First-principles data

r2SCAN+rVV10 run on Hg2SeTe (P-4m2) finished: magnetization M = 0.00 μB per atom